Simulation summary

formula	space group	functional	Gd spin moment magnitude (with SOC) [μ_B]
GdHICl	P-3m1, #164	r2SCAN+rVV10	6.84